crystal, case, theory, hole mass (harmonic mean over directions) [m_e], energy relative to the unstrained cell [meV/atom], "uniaxial stress, positive in tension [GPa]"
cubic perovskite CsMgF3, -3% uniaxial strain along [111], PBE, 1.317, 4.994, -3.637